Benchmark for CsCl-type DyAl

Lattice constant a. Calculations give 3.556 Å with PBEsol. In the lab it is 3.683 Å (CsCl type, X-ray diffraction).